The reaction Ru(acac)2* + H2 → RuH(acac)* + Hacac on AlN(0001), with NH2 on three in four of the top Al atoms and NH3 on the rest, carrying the product of N-H* + Ru(acac)3 → N-Ru(acac)2* + Hacac (1.00 nm² supercell) was studied in HSE06-D3(BJ)//r2SCAN+rVV10 (remark: not checked against measurements; a lower path may exist; the polar slab has an unscreened field; the precursor's own reaction is doubtful), where its activation barrier (from the adsorbed state) equals 1.00 eV and its transition-state energy (relative to the separated reactants) equals 0.89 eV.

The reaction Y(MeCp)3 → C18H20Y* + H* (by C-H scission, on the surface's metal atoms; Y(MeCp)3 = tris(methylcyclopentadienyl)yttrium) on bare (100) face of TiN (1.16 nm² supercell) was studied in RPBE//r2SCAN+rVV10 (remark: r2SCAN+rVV10 missed its lab check on barriers), where its activation barrier (from the adsorbed state) equals 1.61 eV and its transition-state energy (relative to the separated reactants) equals 2.14 eV.

The reaction Ru(EtCp)2 → Ru(EtCp)* + EtCp* (Ru(EtCp)2 = bis(ethylcyclopentadienyl)ruthenium) on bare (100) face of copper (1.01 nm² supercell) was studied in r2SCAN+rVV10 (remark: this method missed its lab check on barriers; crowded by its periodic images), where its activation barrier (from the adsorbed state) equals 1.82 eV.

The reaction C6H6N* + H2O → aniline + OH* at a full inhibitor layer of aniline (bound by aniline + OH* → C6H6N* + H2O; 3.8 per nm²) on disordered RuO2 layer on Ru(0001), with 3.8 OH per nm² (a model of ruthenium's native oxide) (1.57 nm² supercell) was studied in optB88-vdW//r2SCAN+rVV10 (remark: r2SCAN+rVV10 missed its lab check on layers' densities and losses; a higher saddle may lie on the way; its electronic state is in doubt; one patch of a glass that a learned potential made), where its activation barrier (from the adsorbed state) equals 1.27 eV and its transition-state energy (relative to the separated reactants) equals 0.19 eV.